La substituting for Ru in a Ru(0001)/a-Al2O3/Ru(0001) stack, outermost electrode layer at interface 1, site coordinated by 1 O + 9 Ru, 10.5×10¹³ cm⁻² by hybrid DFT (HSE06) (remark: one site in one model; run without spin; only its sign was checked against measurements) -> ΔΦB,n (> 0 when the effective work function increases) 0.18 eV
amorphous In-Ga oxide (In:Ga = 1:2), In atom (with a share of the trapped electrons; neighbours O at 2.09, 2.12, 2.25 and 2.30 Å; nearest metal In at 2.82 Å; 2.74 Å from the defect) at interstitial H (charge -1; as a hydroxyl; nearest metals Ga at 2.5 Å, Ga at 2.6 Å, In at 2.7 Å, In at 3.2 Å and Ga at 3.2 Å) by DFT (r2SCAN) (remark: a learned potential made the glass; metals trap two of the electrons, and in HSE06 such forms are almost never as stable as charge +1) -> sphere-projected s population difference for the same atom (defective minus defect-free) 0.09